First-principles data

Sc4ZrN2 (C2/m)
functional: r²SCAN
formation energy: -1.23 eV per atom

Ca2Cu2Te3 (C2/m)
functional: r²SCAN
formation energy: -1.11 eV per atom